First-principles data

crystal	space group	functional	result
ordered Sc0.75Al0.25N	Cmmm, #65	PET-MAD-S 1.6+D3(BJ) (machine-learned potential)	lowest ω_opt(Γ) (< 0 if imaginary) 197.1 cm⁻¹
CuAu-type In0.5Ga0.5As	-	MACE-MPA-0 (machine-learned potential)	C44 36.39 GPa; Poisson's ratio (Voigt–Reuss–Hill average) 0.307; Vickers hardness HV from an empirical formula 3.713 GPa; aggregate compressional wave velocity VP 4.131 km/s; polycrystalline transverse sound velocity 2.178 km/s; Debye temperature (elastic) 242.3 K
Pb3SeO6	Cmcm, #63	rVV10	V/N 19.5 A^3/atom
La2BiTiO6	R3, #146	PBEsol	maximum spin magnetic moment on a single atom 0.242 Bohr magnetons